Calculated properties

Q: What does r²SCAN give for a Zn atom (bonded to 4 O; 2.78 Å from the defect) at interstitial H (charge +1; as a hydroxyl; nearest metals In at 2.7 Å, Zn at 2.8 Å, In at 2.8 Å, In at 3.1 Å and In at 3.1 Å) in amorphous InGaZnO4 generated with a cooling rate of 270 K/ps (remark: not checked against measurements; a learned potential made the glass; includes a lasting rearrangement of the glass; without the cell's charged background, about 0.2 eV higher per unit of positive charge; with the core hole its sign may differ)?
A: The initial-state Zn 1s core-level binding energy shift relative to the Zn average in the defect-free film is 0.24 eV and the change in the atom's initial-state Zn 1s binding energy on introducing the defect is 0.24 eV.